| formula | space group | case | functional | remark | result |
|---|---|---|---|---|---|
| CdAlSbSe | R3m, #160 | (0001) in-plane biaxial strain of -2% | DFT (PBEsol) | - | minimum optical phonon frequency ω_min at the Γ point (imaginary modes negative) 40.07 cm⁻¹ |
| TiNbAlC | P-6m2 | - | PBEsol+DMFT | - | largest long-lived d-shell local moment in the paramagnetic state 0.050 μB; highest instantaneous on-site magnetic moment of the d electrons 1.695 μB; m*/m_band 1.094 |
| Al3PAs2 | I-4m2, #119 | - | DFT (PBEsol) | - | c13 57.76 GPa; c33 113.4 GPa; c44 54.31 GPa; isotropic Poisson ratio (VRH) 0.269; Vickers hardness (empirical model) 6.318 GPa; longitudinal wave speed c_L in a polycrystal 6.341 km/s |
| TaAgGe2 | P4/nmm, #129 | - | DFT (PBEsol) | - | average volume per atom 16.4 Å³ per atom |
| Y3HfZr2P6 | C2/m, #12 | - | vdW-DF-cx | doubtful: it includes the strain energy of another functional's geometry | E_form -1.57 eV/atom |
| K2SrMgP2 | P-4m2 | - | DFT (r2SCAN) | - | effective mass of electrons 0.22 mₑ |
| SbO2At | Cmcm | -2% biaxial strain in the (001) plane | rVV10 | - | calculated E_g 0.00 eV |
| KLi2Sb | Amm2, #38 | - | DFT-LDA | - | calculated smallest direct gap 0.713 eV |
| VPdSb | F-43m, #216 | under 2.5 GPa pressure | MACE-MPA-0 (machine-learned potential) | without LO-TO splitting | highest Γ-point phonon frequency 182 cm⁻¹ |
| ScSeCl | Pmmn | - | r²SCAN+D3(BJ) | - | average volume per atom 24.6 Å³ per atom |
| ScCdNi4 | F-43m, #216 | +1% [001] uniaxial strain | DFT (r2SCAN) | without LO-TO splitting | highest Γ-point phonon frequency 341 cm⁻¹ |
| TiAgAl6 | P4/mmm, #123 | - | hybrid DFT (HSE06) | - | minimum optical phonon frequency ω_min at the Γ point (imaginary modes negative) 31.23 cm⁻¹ |
| Nb3PtN | Pmmm, #47 | - | hybrid DFT (HSE06) | - | average volume per atom 14.7 Å³ per atom |
| BeZnTe2 | Pmn2_1, #31 | - | DFT (r2SCAN) | - | average volume per atom 25.5 Å³ per atom |
| Rh2Cu3 | I4/mmm, #139 | - | PBEsol+DMFT | - | largest long-lived d-shell local moment in the paramagnetic state 0.273 μB; highest instantaneous on-site magnetic moment of the d electrons 1.230 μB; m*/m_band 1.302 |
| MgTlCl3 | Pm-3m, #221 | - | hybrid DFT (HSE06) | - | average volume per atom 24.9 Å³ per atom |
| HfPt | P2_1/m, #11 | - | HSE12s | - | near-Fermi-level density of states (DOS, window half-width ≈ 0.2 eV) 0.433 states/eV per atom; average Fermi velocity 4.242 10⁵ m/s |
| Fe5Rh | C2/m, #12 | - | r²SCAN+rVV10 | - | near-Fermi-level density of states (DOS, window half-width ≈ 0.2 eV) 0.480 states/eV per atom; spin polarization around the Fermi energy -48.06 %; maximum local spin moment 2.966 μB |
| HfPt2Si2 | I4/mmm | - | MACE-MPA-0 (machine-learned potential) | - | minimum optical phonon frequency ω_min at the Γ point (imaginary modes negative) 22.54 cm⁻¹ |
| VSn3 | I4/mmm, #139 | - | DFT (r2SCAN) | doubtful | volumetric mass density 7.277 g/cm^3 |
| HfV5W2 | I4/mmm, #139 | - | hybrid DFT (HSE06) | - | average volume per atom 14.7 Å³ per atom |
| HfTa2Nb3C6 | P4/mmm, #123 | - | HISS | - | near-Fermi-level density of states (DOS, window half-width ≈ 0.4 eV) 0.260 states/eV per atom |
| Ru2CuAl | P4mm, #99 | in the unit cell of Ag2CuAl | DFT (r2SCAN) | - | resistivity–mean free path product in the basal plane 29.89 10⁻¹⁶ Ω m²; product of resistivity and electron mean free path along the c direction 71.11 10⁻¹⁶ Ω m² |
| TaIr | Pnma | - | hybrid DFT (HSE06) | - | near-Fermi-level density of states (DOS, window half-width ≈ 0.2 eV) 0.287 states/eV per atom |